Simulation summary

## NaCdBi in No. 62
r2SCAN+rVV10 results
remark: only rough, in a semimetal
ratio of the two largest principal plasma energies (smaller/larger): 0.87

## BaMo6S8 in R-3, wavelength: 555, thickness: 200
r2SCAN meta-GGA results
remark: only rough, in a semimetal
ratio of the two largest principal plasma energies (smaller/larger): 0.78

## MgScS2 in R-3m
r2SCAN meta-GGA results
ratio of the two largest principal plasma energies (smaller/larger): 1
mean interband contribution to Im ε between 800 and 2500 nm: 1.6
volume-normalized absorption cross-section of a small spherical particle in water, averaged over λ = 700–1350 nm: 24.3 μm² per μm³
volume-normalized absorption cross-section of a small spherical particle in water, averaged over λ = 400–700 nm: 7.3 μm² per μm³

## LiSc2O3 in Immm
r2SCAN meta-GGA results
ratio of the two largest principal plasma energies (smaller/larger): 0.79
mean interband contribution to Im ε between 800 and 2500 nm: 0.9
volume-normalized absorption cross-section of a small spherical particle in water, averaged over λ = 700–1350 nm: 24.3 μm² per μm³
volume-normalized absorption cross-section of a small spherical particle in water, averaged over λ = 400–700 nm: 32.1 μm² per μm³

## PtAu3Al8 in No. 221
r2SCAN meta-GGA results
ratio of the two largest principal plasma energies (smaller/larger): 1

## RhSi in No. 62, wavelength: 800, thickness: 10
DFT (PBEsol) results
ratio of the two largest principal plasma energies (smaller/larger): 0.72
reflectance (800 nm): 41 %
Q_LSP (−ε′/ε″) at 800 nm: 0.00
CIELAB L*: 74
a* (redness/greenness): -2
b* color value (+ yellow, − blue): -3

## Na3O in P-3m1
r2SCAN+rVV10 results
ratio of the two largest principal plasma energies (smaller/larger): 1

## HfMnB4 in No. 65, wavelength: 633, thickness: 10
r2SCAN meta-GGA results
ratio of the two largest principal plasma energies (smaller/larger): 0.93
reflectance (633 nm): 52 %
Q_LSP (−ε′/ε″) at 633 nm: 0.00
CIELAB L*: 75
a* (redness/greenness): 2
b* color value (+ yellow, − blue): 4